DFT results

- germanium selenide (GeSe), 2D sheet, both in-plane lattice constants changed by +3%: PET-OMat-S (machine-learned potential) (remark: doubtful: it relaxed to a cell whose proportions differ from the given one's by over 8%) E_strain 10.52 meV/atom, avg. in-plane σ2D (tension > 0) 1.189 N/m
- Sn3C2Ge [P63mc], +1.5% biaxial strain in the (11-20) plane: GGA-PBEsol (remark: doubtful) E_strain 4.370 meV/atom
- BiSbTe3, sheet, -1% biaxial strain in its plane: GGA-PBEsol E_strain 1.537 meV/atom, avg. in-plane σ2D (tension > 0) -0.776 N/m
- MoSe₄Sn, 2D sheet, uniaxial ΔL/L0 = +1.6% along the in-plane direction orthogonal to a shortest lattice vector: PET-OMat-S (machine-learned potential) E_strain 1.577 meV/atom, in-plane uniaxial stress (+ tensile, − compressive) 0.829 N/m
- low quartz (silica), -2.4% [0001] uniaxial strain: BKS (force field) E_strain 2.467 meV/atom, axial stress under uniaxial loading (tensile positive) -2.596 GPa
- CoNiSi4 [R-3m], -2.4% biaxial strain in the (0001) plane: GFN1-xTB (tight binding) (remark: doubtful: it relaxed to a cell whose proportions differ from the given one's by over 8%) E_strain 1.079 meV/atom, avg. in-plane stress (+ = tension) 0.274 GPa
- monoclinic BiCu₂S₄Sb [P2₁/m], +2.4% [010] uniaxial strain: PET-OMat-S+D3(BJ) (machine-learned potential) E_strain 2.405 meV/atom, axial stress under uniaxial loading (tensile positive) 1.534 GPa
- antimony trisulfide (Sb₂S₃), 2D sheet, uniaxial Δa/a0 = +2.4%, with a the shortest lattice vector: GGA-PBEsol E_strain 3.267 meV/atom, in-plane uniaxial stress (+ tensile, − compressive) 1.682 N/m